First-principles data

Calculations on an Ag atom occupying a Hf lattice site (AgHf) in monoclinic HfO$_2$ (charge -2, spin 1/2, about C1 symmetry, nucleus: O with 2 Hf at 1.97 to 2.07 Å and 1 Ag at 2.07 Å, 2.07 Å from the atom with the most spin) with r2SCAN on HSE06 geometries (remark: in a test radical the isotropic part was over 25% off the all-electron value) yield an isotropic ¹⁷O hyperfine coupling a of -57.1 MHz and an axial ¹⁷O hyperfine coupling b (A∥ = a + 2b) of -18.5 MHz.

Calculations on the Hf–N complex (HfGe–NO) in alpha-quartz GeO$_2$ (P3$_1$21) (charge +1, spin 1, about C1 symmetry, nucleus: O with 2 Ge at 1.74 Å, 3.04 Å from the atom with the most spin) with PBEsol on HSE06 geometries yield an isotropic ¹⁷O hyperfine coupling a of -4.29 MHz, an axial ¹⁷O hyperfine coupling b (A∥ = a + 2b) of -1.46 MHz, a quadrupole coupling eQVzz/h of ¹⁷O of -7.15 MHz and a net spin on the atom (in its Voronoi cell) of 0.018 electrons.

Calculations on Si on Zr's site next to interstitial O in monoclinic ZrO2 (P21/c) (charge +1, spin 1/2, about C1 symmetry, nucleus: O with 3 Zr at 2.05 to 2.12 Å, 2.54 Å from the atom with the most spin) with HSE yield an isotropic ¹⁷O hyperfine coupling a of -1.86 MHz, an axial ¹⁷O hyperfine coupling b (A∥ = a + 2b) of -3.16 MHz, a quadrupole coupling eQVzz/h of ¹⁷O of 2.37 MHz, a field-gradient asymmetry η of 0.18, a net spin on the atom (in its Voronoi cell) of 0.015 electrons and a net p spin on the atom (in its PAW sphere) of 0.014 electrons.

With PBEsol on HSE06 geometries, we obtain for the Al–vacancy complex (AlSi–VO) in zircon-type HfSiO$_4$ (charge 0, spin 1/2, about Cs symmetry, nucleus: O with 1 Si at 1.65 Å and 2 Hf at 2.15 to 2.24 Å, 3.85 Å from the atom with the most spin) an isotropic ¹⁷O hyperfine coupling a of -11.1 MHz, an axial ¹⁷O hyperfine coupling b (A∥ = a + 2b) of -1.96 MHz and a net spin on the atom (in its Voronoi cell) of 0.051 electrons.

With DD-PBE0 on HSE06 geometries, we obtain for Zn on Mg's site in MgO (Fm-3m) (charge +1, spin 1/2, about D2h symmetry, nucleus: O with 5 Mg at 2.09 to 2.11 Å and 1 Zn at 2.13 Å, 2.94 Å from the atom with the most spin, mean of 2 alike) an isotropic ¹⁷O hyperfine coupling a of 4.65 MHz, an axial ¹⁷O hyperfine coupling b (A∥ = a + 2b) of -2.54 MHz, a quadrupole coupling eQVzz/h of ¹⁷O of -1.50 MHz and a net spin on the atom (in its Voronoi cell) of 0.010 electrons.

With r2SCAN on HSE06 geometries, we obtain for the Ga–Mg complex (GaAl–MgAl) in sapphire (Al$_2$O$_3$) (charge +1, spin 1, about C1 symmetry, nucleus: O with 3 Al at 1.88 to 2.06 Å and 1 Mg at 2.34 Å, with the most spin) (remark: in a test radical the isotropic part was over 25% off the all-electron value) an isotropic ¹⁷O hyperfine coupling a of -39.5 MHz and an axial ¹⁷O hyperfine coupling b (A∥ = a + 2b) of -47.5 MHz.

With HSE, we obtain for Ga on Hf's site next to Ga on Hf's site in HfZrO4 (Pc) (polar orthorhombic phase, Hf and Zr in alternate (001) planes, charge -1, spin 1/2, about C1 symmetry, nucleus: O with 1 Ga at 1.90 Å and 1 Zr at 2.19 Å, with the most spin) (remark: this charge is never the stable one) an isotropic ¹⁷O hyperfine coupling a of -46.3 MHz, an axial ¹⁷O hyperfine coupling b (A∥ = a + 2b) of -110 MHz, a quadrupole coupling eQVzz/h of ¹⁷O of -11.4 MHz, a field-gradient asymmetry η of 0.67, a net spin on the atom (in its Voronoi cell) of 0.710 electrons and a net s spin on the atom (in its PAW sphere) of 0.011 electrons.

With r2SCAN on HSE06 geometries, we obtain for an Y atom occupying a Ti lattice site (YTi) in rutile TiO$_2$ (charge 0, spin 1/2, about C1 symmetry, nucleus: O with 3 Ti at 2.11 to 2.17 Å, with the most spin) (remark: in a test radical the isotropic part was over 25% off the all-electron value) an isotropic ¹⁷O hyperfine coupling a of -95.9 MHz and an axial ¹⁷O hyperfine coupling b (A∥ = a + 2b) of -118 MHz.

Calculations on Ag on Zn's site next to F on O's site in wurtzite ZnO (P63mc) (charge +1, spin 1/2, about Cs symmetry, nucleus: O with 3 Zn at 1.94 to 1.99 Å and 1 Ag at 2.05 Å, 2.05 Å from the atom with the most spin, mean of 2 alike) with DD-PBE0 on HSE06 geometries yield an isotropic ¹⁷O hyperfine coupling a of -18.3 MHz, an axial ¹⁷O hyperfine coupling b (A∥ = a + 2b) of -23.3 MHz, a quadrupole coupling eQVzz/h of ¹⁷O of -2.05 MHz and a net spin on the atom (in its Voronoi cell) of 0.137 electrons.

With HSE, we obtain for the Y–Zr complex (YLa–ZrLa) in hexagonal La$_2$O$_3$ (charge 0, spin 1/2, about Cs symmetry, nucleus: O with 1 Zr at 2.06 Å and 3 La at 2.45 to 2.94 Å, 2.06 Å from the atom with the most spin) (remark: this charge is never the stable one) an isotropic ¹⁷O hyperfine coupling a of -12.3 MHz, an axial ¹⁷O hyperfine coupling b (A∥ = a + 2b) of -1.29 MHz, a quadrupole coupling eQVzz/h of ¹⁷O of 0.84 MHz, a field-gradient asymmetry η of 0.40, a net spin on the atom (in its Voronoi cell) of 0.013 electrons and a net s spin on the atom (in its PAW sphere) of 0.001 electrons.

With HSE, we obtain for the Ti–H complex (Ti$_{\mathrm{Ga}}$–H$_{\mathrm{i}}$) in beta-Ga$_2$O$_3$ (C2/m) (charge +1, spin 1/2, on the Ga site with 6 O at a mean 2.00 Å, about C1 symmetry, nucleus: O with 2 Ga at 1.83 to 1.93 Å and 1 Ti at 1.99 Å, 1.99 Å from the atom with the most spin) an isotropic ¹⁷O hyperfine coupling a of 5.24 MHz, an axial ¹⁷O hyperfine coupling b (A∥ = a + 2b) of -2.49 MHz, a quadrupole coupling eQVzz/h of ¹⁷O of -3.88 MHz, a field-gradient asymmetry η of 0.85, a net spin on the atom (in its Voronoi cell) of 0.020 electrons and a net s spin on the atom (in its PAW sphere) of -0.001 electrons.

Calculations on the N–Y complex (NO–YZr) in O4 Si1 Zr1 (I4$_1$/amd) (charge 0, spin 1, about Cs symmetry, nucleus: O with 1 Si at 1.58 Å, 1 Zr at 2.16 Å and 1 Y at 2.38 Å, 2.61 Å from the atom with the most spin) with PBEsol on HSE06 geometries yield an isotropic ¹⁷O hyperfine coupling a of -1.75 MHz, an axial ¹⁷O hyperfine coupling b (A∥ = a + 2b) of -3.48 MHz, a quadrupole coupling eQVzz/h of ¹⁷O of -2.57 MHz and a net spin on the atom (in its Voronoi cell) of 0.061 electrons.